Simulation summary

Crystal; Space group; Case; Functional; Mean nearest-neighbour (NN) distance of bromine for a coordination number of 2 [Å]
CsSnClIBr; Pmmm; 1 + 1 superlattice; DFT-PBEsol; 3.051